GaAs (R-3m), neutral Ga-site vacancy, 28-atom cell, As-rich by MACE-MPA-0 (machine-learned potential) => formation enthalpy 1.2 eV
Sn3HfO8 (Pmmm), neutral O-site vacancy (site 2 of 4), 24-atom cell, from the pure elements by SevenNet-0 (machine-learned potential) => formation enthalpy 4.5 eV
ordered Mg0.5Cd0.25Hg0.25Te (Pm), neutral Mg-site vacancy (site 2 of 2), 32-atom cell, from the pure elements by DFT-LDA (remark: doubtful: it includes the strain energy of another functional's geometry) => formation enthalpy 4.2 eV
ScInAlN3 (P3m1), neutral N vacancy (next to 3 Al and 3 In), 24-atom cell, from the pure elements by GGA-PBEsol => formation enthalpy 2.6 eV
AlGa2PSb2 (P3m1), neutral Al on the Sb site (next to 1 Al and 3 Ga), 24-atom cell, from the pure elements by TPSS (remark: doubtful: it includes the strain energy of another functional's geometry) => formation enthalpy 1.6 eV
hexagonal Y2O3 (P-3m1), neutral O-site vacancy (6-fold site), 30-atom cell, Y-rich by GGA-PBEsol => formation enthalpy 0.2 eV
FeI2 (P-3m1), neutral H interstitial, 27-atom cell, Fe-rich by rVV10 => formation enthalpy 0.9 eV
TaTiBa2O6 (P4/mmm), neutral O-site vacancy (next to 2 Ta), 30-atom cell, from the pure elements by GGA-PBE (remark: doubtful: it includes the strain energy of another functional's geometry) => formation enthalpy 6.6 eV
ordered W0.5Mo0.5Ru3 (P-6m2), neutral Mo on the Ru site (site 2 of 2), 24-atom cell, from the pure elements by PET-OMAD-S (machine-learned potential) => formation enthalpy 0.5 eV
AlGa2P2As (Imm2), neutral Ga-site vacancy (next to 4 P), 30-atom cell, from the pure elements by DFT-LDA (remark: doubtful: it includes the strain energy of another functional's geometry) => formation enthalpy 4.5 eV
MoHfSe3Te (P3m1), neutral O interstitial defect, 24-atom cell, from the pure elements by GGA-PBE (remark: doubtful: it includes the strain energy of another functional's geometry) => formation enthalpy -3.1 eV
Al5Ni3Co2 (Cmmm), neutral Al on the Ni site (site 1 of 2), 40-atom cell, from the pure elements by r²SCAN+rVV10 (remark: doubtful: it includes the strain energy of another functional's geometry) => formation enthalpy 1.6 eV
Ga4C3 (R-3m), neutral interstitial C, 28-atom cell, C-rich by PET-MAD-S 1.6 (machine-learned potential) => formation enthalpy 3.6 eV
K2PdC2 (P-3m1), neutral Pd vacancy, 30-atom cell, from the pure elements by DFT-LDA => formation enthalpy 1.7 eV
CdZnS2 (P-4m2), neutral Zn-on-Cd antisite, 32-atom cell, from the pure elements by WC (remark: doubtful: it includes the strain energy of another functional's geometry) => formation enthalpy -0.3 eV
WSSe (P-3m1), neutral S-site vacancy, 24-atom cell, from the pure elements by GGA-PBE (remark: doubtful: it includes the strain energy of another functional's geometry) => formation enthalpy 3.2 eV
SnZrS4 (Imma), neutral Sn on the S site (next to 2 Sn and 1 Zr), 24-atom cell, from the pure elements by r²SCAN => formation enthalpy 0.5 eV
ordered W0.5Mo0.5S1.75Te0.25 (P3m1), neutral Mo-site vacancy (site 1 of 2), 36-atom cell, from the pure elements by rVV10 => formation enthalpy 5.5 eV
WNbTe4 (P-6m2), neutral Te-site vacancy (next to 3 W), 24-atom cell, from the pure elements by rev-vdW-DF2 => formation enthalpy 3.2 eV
Ni3W2Si Laves phase, neutral W-site vacancy, 36-atom cell, from the pure elements by MACE-MPA-0 (machine-learned potential) => formation enthalpy 2.6 eV
Al5GaAsP5 (Pmm2), neutral Al on the P site (next to 2 Al and 2 Ga), 24-atom cell, from the pure elements by r²SCAN (remark: doubtful: it includes the strain energy of another functional's geometry) => formation enthalpy 3.9 eV
NiAs-type CuSn, neutral Sn-site vacancy, 32-atom cell, Cu-rich by MACE-MPA-0 (machine-learned potential) => formation enthalpy 1.4 eV
ordered Sn0.25Si0.25Ge0.5 (R3m), neutral Sn on the Si site (site 2 of 2), 32-atom cell, from the pure elements by PET-OMat-S (machine-learned potential) => formation enthalpy -0.1 eV
MoNbS2Se2 (P3m1), neutral S on the Mo site, 24-atom cell, from the pure elements by r²SCAN+D3(BJ) => formation enthalpy 5.9 eV